DFT results

According to ωB97X-D3(BJ), gaseous GaOBr⁺ (doublet, cation of: bromooxogallium) has a harm. freq. (mode 1/4, ascending) of 129 cm^-1, a harm. freq. (mode 2/4, ascending) of 134 cm^-1, a harm. freq. (mode 3/4, ascending) of 366 cm^-1 and a harm. freq. (mode 4/4, ascending) of 776 cm^-1.

At the detailed balance with unit sticking on r2SCAN+rVV10//rev-vdW-DF2 level, NHNH on Mo(321) (remark: the same calculation in rev-vdW-DF2 missed its lab check on binding energies) shows a log10(k_des/s⁻¹) at 200 °C of -23.4, a log10(k_des/s⁻¹) at 300 °C of -16.3 and a log10(k_des/s⁻¹) at 400 °C of -11.4.

According to HSE, a Si dangling bond (backed by two Ge and one O) near the interface of HfO2/SiO2 on Si0.75Ge0.25(001) strained to Si (0.4 Å into the Si0.75Ge0.25 from interface 4, the lower (001) face of Si0.75Ge0.25 against SiO2, total charge 0, reaction: among the atoms of Si-H + HCl, a step that breaks Si-H, O-H and Hf-Cl and forms Si-Cl and H-H) (remark: one path at one site in one model; the products have a lower arrangement; not checked against measurements) has an energy of the final state relative to the initial state of 1.20 eV.

According to HSE, V_O near the a-HfO2/a-InGa3Zn2O8 interface (6.3 Å from interface 1 in a-InGa3Zn2O8, coordinated by 2 Ga and 1 In) (remark: one site in one model; shallow levels aren't counted; a nearby site is lower; a lower state of another sort isn't counted; a lower structure may be missing) has a stable charge state at the a-InGa3Zn2O8 VBM of 2 e and a stable charge state at the CBM of amorphous InGa3Zn2O8 of 0.00 e.

According to r²SCAN, an O atom (bonded to 3 In and 1 Ga; 3.88 Å from the defect) at an O vacancy holding one H (charge -1; as H on metal; the missing O was bonded to 3 In and 1 Ga; nearest metals In at 1.6 Å, In at 1.7 Å, In at 2.5 Å, In at 3.3 Å and In at 3.4 Å) in amorphous multicomponent oxide with In, Ga and Zn cations in a mole ratio of 4:1:1 (remark: not checked against measurements; a learned potential made the glass; it may ionize in a larger cell; metals trap two of the electrons, and in HSE06 such forms are almost never as stable as charge +1; without the cell's charged background, about 0.2 eV higher per unit of positive charge; with the core hole its sign may differ) has an O 1s XPS binding energy shift (initial-state approximation) referenced to the mean of all O sites in the defect-free film of -0.10 eV and an O 1s binding energy shift in the initial-state approximation, relative to the same atom without the defect of -0.08 eV.

At the RPBE//rev-vdW-DF2 level, the (201) surface of NiSi in Pnma (outer planes as cut: Ni/Si/Ni/Ni at depths of 0.0/0.2/0.3/1.1 Å, axes: 5.2 × 3.4 × 5.6 Å) (remark: not checked against measurements) shows a surface energy γ (at mid-range chemical potentials) of 2.11 J/m².

At the transition-state theory on rev-vdW-DF2//r2SCAN+rVV10 level, the reaction aniline → NHPh* + H* (by N-H scission, opening one of the surface's Si-O bonds) on Cl-terminated α-cristobalite SiO2(101) (4.9 Cl/nm²) (1.63 nm² supercell, gas pressure 10 Pa) (remark: this method missed its lab check on sticking probabilities; the product can fall back, so it assumes a further step that takes 1 s; with estimated vibrations) shows a log10(r_net / s⁻¹) per site at 150 °C, competing reactions neglected of -23.8, a log10(r_net / s⁻¹) per site at 250 °C, competing reactions neglected of -22.0, a log10(r_net / s⁻¹) per site at 350 °C, competing reactions neglected of -20.8 and a log10(r_net / s⁻¹) per site at 450 °C, competing reactions neglected of -19.9.

At the r²SCAN level, TlMgLi2 in Fm-3m, #225 (r2SCAN-relaxed structure) shows a ballistic conductance per unit area across the (001) plane of 0.628 ×10¹⁵ S/m², a ballistic conductance per unit area across the (110) plane of 0.651 ×10¹⁵ S/m² and a ballistic conductance per unit area across the (111) plane of 0.666 ×10¹⁵ S/m².

According to transition-state theory with Eckart tunneling on PBE0-D3(BJ)//ωB97X-D3(BJ), the gas-phase reaction Hf(CH3O)(MeCp)2(CH3) + cyclo[NHSiH2NHSiH2] → Hf(NHSiH2NHSiH2OCH3)(MeCp)2(CH3) (second reactant: a molecular model of a silazane ring of two Si; surface modeled: silicon nitride) (remark: not checked against measurements; a structure keeps a stray imaginary mode; overstated, as the saddle lies below the reactants) has a log₁₀ of the second-order rate constant (cm³ molecule⁻¹ s⁻¹) in the infinite-pressure limit at 100 °C of -15.7, a log₁₀ of the second-order rate constant (cm³ molecule⁻¹ s⁻¹) in the infinite-pressure limit at 200 °C of -15.9, a log₁₀ of the second-order rate constant (cm³ molecule⁻¹ s⁻¹) in the infinite-pressure limit at 300 °C of -16.0 and a log₁₀ of the second-order rate constant (cm³ molecule⁻¹ s⁻¹) in the infinite-pressure limit at 400 °C of -16.1.

According to r2SCAN+rVV10, the reaction Hf(NMe2)4 → Hf(NMe2)3* + NMe2* (Hf(NMe2)4 = tetrakis(dimethylamido)hafnium) at a full inhibitor layer of benzenethiol (bound by PhSH → C6H5* + S* + ½ H2; 1.9 per nm²) on bare Ru(0001) (1.57 nm² cell) (remark: not checked against measurements; an unconfirmed saddle; the inhibitors move aside, over an unknown barrier) has a transition-state level, with the zero of energy at the separated reactants of 1.40 eV, an E_TS − E_IS, with the adsorbed state as initial state (IS) of 2.33 eV and an inhibitor-induced shift in transition-state energy (inhibited minus uninhibited surface, each at its best site) of 4.59 eV.

At the ωB97M-V//ωB97X-D3(BJ) level, the gas-phase dissociative electron attachment e⁻ + IrCp(C2Me2) → Ir(C2Me2) + Cp⁻ (C2Me2: 2-butyne) (remark: not checked against measurements) shows a thermochemical threshold E_th(0 K) of 3.15 eV.

At the HSE06 (relaxed in HSE06) level, one N atom replacing one O atom in amorphous In-Zn oxide (In:Zn atomic ratio 2:1) (O site with d(O–Zn) = 1.98 Å and d(O–In) = 2.12, 2.12, 2.59 Å in the defect-free cell, ε_F at CBM, μ = ½E(N2) and ½E(O2)) (remark: a learned potential made the glass; not checked against measurements, and a related check on crystals missed; one site in one model) shows a defect formation energy E^f[X^q] for q = +1 of 5.36 eV, a defect formation energy E^f[X^q] for q = 0 of 4.86 eV and a defect formation energy E^f[X^q] for q = -1 of 4.27 eV.

According to transition-state theory with Eckart tunneling on ωB97M-V//ωB97X-D3(BJ), the gas-phase ligand exchange SiCl4 + Al(N(CH3)2)3 → SiCl3N(CH3)2 + Al(N(CH3)2)2Cl (remark: not checked against measurements) has a log10 P_rxn (per collision, T = 100 °C, high-pressure limit) of -6.9, a log10 P_rxn (per collision, T = 200 °C, high-pressure limit) of -6.7, a log10 P_rxn (per collision, T = 300 °C, high-pressure limit) of -6.6 and a log10 P_rxn (per collision, T = 400 °C, high-pressure limit) of -6.4.

According to DD-r2SCAN, a defect pair of gallium at a substitutional site and interstitial manganese in diamond cubic silicon in Fd-3m, #227 (most stable configuration of each charge state) has a (1+/0) thermodynamic transition level above the valence band edge of 0.76 eV, a shift per unit pressure of the (+1/0) defect level measured from the valence band edge, E_T − E_V of -20 meV/GPa and a pressure coefficient of E_C − ε(+1/0) of 3 meV/GPa.

According to RPBE//r2SCAN+rVV10, the reaction OH(surface) + HCl(g) → Cl(surface) + H2O(g) on 4H-SiC(0001) surface with one OH on every topmost Si atom, after substitution of Cl for 3.1 OH per nm² (cell area 0.98 nm²) (remark: r2SCAN+rVV10 missed its lab check on metals; on the hexagonally stacked one of this polytype's two terraces; the starting surface has a lower form) has an integral reaction energy at this coverage, averaged from zero coverage of 0.51 eV and an avg. reaction energy, initial coverage 1.0 nm⁻², final coverage as stated of 0.53 eV.

According to PBEsol on HSE06 geometries, a fluorine-for-oxygen substitution in baddeleyite-type hafnia (charge 0, spin 1/2, on the O site with 3 Hf at a mean 2.08 Å, about C1 symmetry, nucleus: Hf with 7 O at 2.04 to 2.26 Å, 5.66 Å from the atom with the most spin) has a net spin within the atom's Voronoi cell of 0.015 electrons.